PBE+D3(BJ) run on NbMo2ReS8 (No. 6), two-dimensional structure, 2-layer-thick film finished: average nearest-neighbor distance ⟨dNN⟩ = 2.399 Å, z_max − z_min of the atomic positions = 9.246 Å, average layer-to-layer distance = 6.030 Å
PBE run on IrNi3(11-20) surface (No. 166), slab thickness = 5.2 Å finished: average nearest-neighbor distance ⟨dNN⟩ = 2.403 Å, z_max − z_min of the slab's atomic positions = 3.681 Å, minimum interatomic distance = 2.377 Å
PBEsol run on ordered Hf1.5Ti0.5N(010) surface (No. 38), slab thickness = 15.0 Å finished: average nearest-neighbor distance ⟨dNN⟩ = 2.149 Å, z_max − z_min of the slab's atomic positions = 14.06 Å, minimum interatomic distance = 2.081 Å
PBE run on Hf5C2N3 (R-3m), (100) surface, 5.6 Å film finished: average nearest-neighbor distance ⟨dNN⟩ = 2.070 Å, z_max − z_min of the slab's atomic positions = 4.625 Å, minimum interatomic distance = 2.009 Å
PBEsol run on InAlPAs(11-20) surface (No. 160), slab thickness = 8.1 Å finished: average nearest-neighbor distance ⟨dNN⟩ = 2.428 Å, z_max − z_min of the slab's atomic positions = 7.095 Å, minimum interatomic distance = 2.349 Å
PBE run on YGa2(11-20) surface (No. 191), slab thickness = 8.5 Å finished: average nearest-neighbor distance ⟨dNN⟩ = 2.729 Å, z_max − z_min of the slab's atomic positions = 6.905 Å, minimum interatomic distance = 2.496 Å
PBEsol run on TaNO (C2/m), (100) surface, 18.7 Å film finished: average nearest-neighbor distance ⟨dNN⟩ = 1.933 Å, z_max − z_min of the slab's atomic positions = 17.11 Å, minimum interatomic distance = 1.883 Å
r2SCAN run on Cd3Hg2S3Se2(11-20) surface (No. 160), slab thickness = 6.4 Å finished: average nearest-neighbor distance ⟨dNN⟩ = 2.522 Å, z_max − z_min of the slab's atomic positions = 4.780 Å, minimum interatomic distance = 2.469 Å